PBEsol predicts that Fe4Co3Pd [I41/amd] has a density of states within about 0.4 eV of the Fermi level of 0.947 states/eV per atom, a spin polarisation near the Fermi level of -66.41 %, an elastic constant C11 of 208.9 GPa, an elastic constant C12 of 213.8 GPa, an elastic constant C13 of 189.0 GPa and an elastic constant C33 of 238.7 GPa.

TM gives FeCo2Al8 [Immm] (remark: not the ground state) a density of states within about 0.4 eV of the Fermi level of 0.276 states/eV per atom, a spin polarisation near the Fermi level of 9.49 % and a largest spin moment on one atom of 0.999 μB.